First-principles data

Formula, Symmetry, Case, Method, Electron effective mass m* [m_0]
CO2, #205, +3% uniaxial strain parallel to [110], r2SCAN+D3(BJ), 0.70